compound  space group  case  functional  remark  result
2H-aluminum nitride  -  S(N)–Zr(Al) pair, charge 0, spin 1, about C3v symmetry, nucleus: Al with 4 N at 1.83 to 1.91 Å, 3.2 Å from the atom with the most spin, mean of 6 alike  PBEsol on HSE06 geometries  the sign means little, as η is near 1  quadrupole coupling eQVzz/h of ²⁷Al -3.60 MHz
Ni(iPr-amd)2 adsorbed on Al/Ni-terminated NiAl(110) precovered with 2.4 CH3 per nm²  -  1.64 nm² cell, iPr-amd: N,N'-diisopropylacetamidinate  rev-vdW-DF2  -  net Bader charge on the adsorbate -1.54 e; work function change on adsorption -1.11 eV
zinc-blende gallium phosphide  F4̄3m, cubic  Cr(Ga), charge -2, spin 5/2, about Td symmetry, nucleus: Cr with 4 P at 2.40 Å, part of the defect and with the most spin  PBEsol on HSE06 geometries  transition-metal guests' couplings missed their lab check; the orbital term is left out, and may be large  isotropic ⁵³Cr hyperfine coupling a 11.4 MHz; axial ⁵³Cr hyperfine coupling b (A∥ = a + 2b) 0.00 MHz
a-InGaZnO (In:Ga:Zn = 3:1:1)  -  O atom (of a hydroxyl; neighbours In at 2.12 Å (which has 6 O), In at 2.28 Å (5 O); H at 0.984 Å; 0.98 Å from the defect) at interstitial H (charge -1; as a hydroxyl; nearest metals Ga at 2.4 Å, In at 2.5 Å, In at 2.6 Å, Ga at 2.9 Å and In at 3.1 Å)  r2SCAN  such values missed their lab check; a learned potential made the glass; it may ionize in a larger cell; metals trap two of the electrons, and in HSE06 such forms are almost never as stable as charge +1; includes a lasting rearrangement of the glass; the sign means little, as η is near 1  quadrupole coupling C_Q of ¹⁷O -4.32 MHz; field-gradient asymmetry η 0.99
MFM capacitor at V = 0 (film: Pca21 Hf₀.₅Zr₀.₅O₂ (001), both electrodes: TiN (111) with Ti termination)  -  8 cation planes thick, ordered alloy, rock-salt TiN strained to fit the film, abrupt single-domain model, polarization counted from cubic fluorite, with Zr in place of all the outermost cations at its top interface  TASK on r²SCAN+rVV10 geometries  not checked against measurements; electrons in the film probably pin an interface's barrier; such voltages were far off in lab checks, mostly with the wrong sign  built-in voltage (top electron barrier minus bottom, at zero displacement field) 0.00 V
reaction Ti(N(CH3)2)4* → Ti(CH3NCH2)(N(CH3)2)3* + H* on Si/Ti-terminated C54-TiSi2(131) (axes a < b < c)  -  -  harmonic transition-state theory on r²SCAN+rVV10//rev-vdW-DF2  the same calculation in rev-vdW-DF2 missed its lab check on barriers  log10 of the forward rate constant in s⁻¹ (200 °C) 4.1; log10 of the forward rate constant in s⁻¹ (300 °C) 5.7; log10 of the forward rate constant in s⁻¹ (400 °C) 6.8; log10 of the backward rate constant in s⁻¹ (300 °C, per site at unit coverages) 1.8; log10 of the reaction probability per collision from the gas (300 °C) 0.0
Si vacancy near the interface of HfO₂/SiO₂ on (001)-oriented Si  -  in Si, 1.7 Å from interface 1 (upper Si(001) face in contact with SiO₂), site coordinated by 4 Si  HSE06  one site in one model  net spin moment (charge state -2) 0.00 μB; shortest distance across the vacancy, Si-Si (charge state -2) 3.25 Å
cubic hafnium nitride  Fm3̄m, cubic  Sn solute, chemical-potential range limited by precipitation of the pure elements or by vacancies forming spontaneously, without other compounds as competing phases  RPBE on r²SCAN geometries  not checked against measurements  equilibrium activation energy of diffusion as an interstitial, from its most stable site (Hf-rich) 9.68 eV; equilibrium activation energy of diffusion as an interstitial, from its most stable site (N-rich) 10.45 eV
alpha-quartz silica  P3₂21, trigonal  Ga(Si)–Cuᵢ pair, charge +1, spin 1/2, about C1 symmetry, nucleus: O with 1 Si at 1.64 Å, 1 Ga at 1.90 Å and 1 Cu at 1.97 Å, 1.97 Å from the atom with the most spin  r²SCAN on HSE06 geometries  in a test radical the isotropic part was over 25% off the all-electron value  isotropic ¹⁷O hyperfine coupling a -52.5 MHz; axial ¹⁷O hyperfine coupling b (A∥ = a + 2b) -17.2 MHz
Zr–N bond cleavage in ZrF₃-NH₂ (a cluster model of an oxidized zirconium nitride surface) by HF in aqueous solution  -  3 additional explicit waters, etchant concentration 1 mol/L, via initial coordination of the entering group to the metal  DLPNO-CCSD(T)/CBS//B3LYP-D4 plus ωB97M-V/SMD solvation  this method missed its lab check; the change with temperature is unreliable; the metal has fewer neighbors than in many solids, so may react far more easily than its film; the metal may hold too few waters; ωB97M-V's barriers on metals are below measured ones  log10 of the Eyring rate per bond in s⁻¹ (80 °C, 1 mol/L of etchant) 6.3
amorphous InGaZnO4  -  Zn atom (bonded to 4 O; 3.90 Å from the defect) at interstitial H (charge +1; as a hydroxyl; nearest metals Zn at 2.6 Å, In at 2.6 Å, Ga at 2.6 Å, In at 2.7 Å and Zn at 2.8 Å)  r2SCAN  such values missed their lab check; a learned potential made the glass; includes a lasting rearrangement of the glass; the sign means little, as η is near 1  quadrupole coupling C_Q of ⁶⁷Zn 25.0 MHz; field-gradient asymmetry η 0.95
nitrogen vacancy near the Al₂O₃/GaN(0001) interface  -  at a depth of 0.9 Å in GaN, measured from interface 2 between its N face (0001̄) and Al₂O₃  HISS  one site in one model; shallow levels aren't counted; includes a wider rearrangement of the stack; the defect moves or rebonds away from this site  stable charge with the Fermi level at the VBM of GaN 3 e; stable charge with the Fermi level at the CBM of GaN 1 e
wurtzite GaN  P63mc  In on Ga's site next to a vacancy of Ga, net spin 2 μB at charge -1 and 1 μB at charge -2, in a metastable form at charge -2  r2SCAN  such energies were too low in their lab check  vertical emission energy if radiative (electron capture at charge -1) 0.60 eV; vertical photoionization energy (electron release from charge -2) 1.34 eV; vertical emission energy if radiative (hole capture at charge -2) 1.03 eV; vertical photoionization energy (hole release from charge -1) 1.76 eV
tetragonal germanium dioxide  -  V(O)–V(O) pair, charge +1, spin 1/2, about C2h symmetry, nucleus: O with 3 Ge at 1.86 to 1.87 Å, 1.86 Å from the atom with the most spin, mean of 2 alike  PBEsol on HSE06 geometries  -  isotropic ¹⁷O hyperfine coupling a -40.6 MHz; axial ¹⁷O hyperfine coupling b (A∥ = a + 2b) -6.23 MHz; quadrupole coupling eQVzz/h of ¹⁷O 7.61 MHz; net spin on the atom (in its Voronoi cell) 0.041 electrons
Cu substituting for Al at the coincidence interface of RuAl(110) with N-terminated TiN(111)  -  one solute atom per 1.64 nm², matched at 13:21 surface cells, rotated by 11.3°, TiN strained by 1.7% and -1.2%  RPBE  the same calculation in r2SCAN missed its lab check; an idealized interface, with no sites tried inside the TiN  Rice-Wang change in the work of separation per solute atom (negative if embrittling) (solute on the TiN fracture surface) 1.01 eV
amorphous HfO2 with 6.7 F per nm²  -  ligand transfer F* + HI → I* + HF, which hands I to a top Hf atom (originally bonded to 5 F and 1 O), 1.19 nm² cell  HSE06-D3(BJ)//r²SCAN+rVV10  r2SCAN+rVV10 missed its lab check on barriers; one patch of a glass that a learned potential made; the barrier may be largely the molecule's release from another site; the saddle covers only part of the step; the surface is metastable, as it has a lower form  activation barrier (from the adsorbed state) 0.77 eV; transition-state energy (relative to the separated reactants) 0.06 eV